Ni₂Pb₃O₅ (space group Cmmm, #65) was studied in r2SCAN+rVV10 (remark: doubtful), where its spin polarization around the Fermi energy equals -35.09 %.